{"compound": "monoclinic Sc₂NiSi₂", "space_group": "C2/m", "system": "(201̄) surface", "method": "r2SCAN", "surface energy [J m-2]": 1.28}
{"compound": "orthorhombic Al₂SbAs", "space_group": "Pmn2₁", "system": "(122) surface", "method": "r²SCAN+rVV10", "surface energy [J m-2]": 0.83}
{"compound": "triclinic Pt₉Al", "space_group": "P1̄", "system": "(201) surface", "method": "r2SCAN", "surface energy [J m-2]": 1.63}
{"compound": "LiMg3IrPtGa2", "space_group": "P3m1", "system": "(0001) surface", "method": "r²SCAN+rVV10", "surface energy [J m-2]": 0.83}
{"compound": "rhombohedral NaSc₂Te₄", "space_group": "R3̄m", "system": "(0001) surface", "method": "r²SCAN+rVV10", "surface energy [J m-2]": 0.18}
{"compound": "hexagonal ScTi₂GeN₂", "space_group": "P6₃/mmc", "system": "(101̄1) surface", "method": "r2SCAN", "surface energy [J m-2]": 1.71}
{"compound": "rhombohedral BaSrIr", "space_group": "R3̄m", "system": "(0001) surface", "method": "r²SCAN+rVV10", "surface energy [J m-2]": 0.52}
{"compound": "monoclinic Na₃Sc₇Zr₃S₁₅", "space_group": "Cm", "system": "(001) surface", "method": "r2SCAN", "surface energy [J m-2]": 0.35}
{"compound": "tetragonal TiIrPt₂", "space_group": "P4/mmm", "system": "(212) surface", "method": "r2SCAN", "surface energy [J m-2]": 2.52}
{"compound": "triclinic As₁₅Te₂S₁₆Br₁₅", "space_group": "P1", "system": "(102̄) surface", "method": "r²SCAN+rVV10", "surface energy [J m-2]": 0.28}
{"compound": "rhombohedral LuCuO₂", "space_group": "R3̄m", "system": "(011̄2) surface", "method": "r2SCAN", "surface energy [J m-2]": 0.86}
{"compound": "trigonal YAl₃Te₆", "space_group": "P3̄1c", "system": "(303̄1) surface", "method": "r²SCAN+rVV10", "surface energy [J m-2]": 0.35}
{"compound": "orthorhombic Pb₇PtTi₁₆O₄₀", "space_group": "Amm2", "system": "(102) surface", "method": "r2SCAN", "surface energy [J m-2]": 0.72}
{"compound": "cubic PrRhTe", "space_group": "F4̄3m", "system": "(331) surface", "method": "r²SCAN+rVV10", "remark": "may be polar", "surface energy [J m-2]": 1.23}
{"compound": "Sn(PO4)(OH)·H2O", "space_group": "P21/c", "system": "(110) surface", "method": "r2SCAN", "surface energy [J m-2]": 0.38}
{"compound": "monoclinic La₅Ge₃", "space_group": "C2/m", "system": "(001) surface", "method": "r2SCAN", "surface energy [J m-2]": 0.82}
{"compound": "cubic Na₃LaMo₄O₁₂", "space_group": "Im3̄", "system": "(110) surface", "method": "r2SCAN", "surface energy [J m-2]": 1.43}
{"compound": "tetragonal VW₄Ge₂Si", "space_group": "I4/mcm", "system": "(411) surface", "method": "PBEsol", "surface energy [J m-2]": 2.48}
{"compound": "cubic Sr₃Mg₈Rh₄", "space_group": "Fm3̄m", "system": "(111) surface", "method": "r2SCAN", "surface energy [J m-2]": 0.77}
{"compound": "Pr3Si2", "space_group": "R-3", "system": "(11-26) surface", "method": "PBEsol", "surface energy [J m-2]": 1.01}
{"compound": "La4MgNi", "space_group": "F-43m", "system": "(100) surface, no spin", "method": "PBEsol", "surface energy [J m-2]": 0.92}
{"compound": "monoclinic CaCo₂O₄", "space_group": "P2/m", "system": "(101̄) surface, treated as non-magnetic", "method": "r²SCAN+rVV10", "remark": "may be polar", "surface energy [J m-2]": 1.83}
{"compound": "La5Y3O12", "space_group": "P3m1", "system": "(01-11) surface", "method": "r2SCAN", "surface energy [J m-2]": 0.95}
{"compound": "tetragonal Ag₁₆PbMg₇Ge₈Se₃₂", "space_group": "P4̄", "system": "(100) surface", "method": "r2SCAN", "surface energy [J m-2]": 0.37}
{"compound": "TlCu3Al4O12", "space_group": "Im-3", "system": "(301) surface", "method": "r2SCAN", "remark": "may be polar", "surface energy [J m-2]": 1.72}
{"compound": "ε-Fe₅Al₈", "system": "(111) surface", "method": "r2SCAN", "surface energy [J m-2]": 1.77}
{"compound": "hexagonal CuZr₂N₃", "space_group": "P6₃/mmc", "system": "(101̄1) surface", "method": "r2SCAN", "surface energy [J m-2]": 1.70}
{"compound": "orthorhombic Tl₂HfO₃", "space_group": "Pnma", "system": "(101) surface", "method": "r2SCAN", "surface energy [J m-2]": 0.21}
{"compound": "rhombohedral Ti₈Ga₂C₄Bi₃", "space_group": "R3", "system": "(0001) surface", "method": "r2SCAN", "surface energy [J m-2]": 0.06}
{"compound": "tetragonal Mn₅Ga₂Al", "space_group": "I4/mmm", "system": "(100) surface", "method": "r2SCAN", "surface energy [J m-2]": 1.48}
{"compound": "tetragonal ZrTaIr₂SnSb", "space_group": "P4̄m2", "system": "(201) surface", "method": "PBEsol", "remark": "may be polar", "surface energy [J m-2]": 2.10}
{"compound": "Zn2PCl", "space_group": "Pna21", "system": "(110) surface", "method": "r2SCAN", "surface energy [J m-2]": 0.43}